Simulation summary

Pb$_2$SnCa$_3$Se$_6$ (space group C2/m, No. 12) by WC (remark: doubtful: it includes the strain energy of another functional's geometry) → ΔH$_{mix}$ relative to CaPbSe$_2$ (P4/mmm) and CaSnSe$_2$ (P4/mmm) 0.524 meV/atom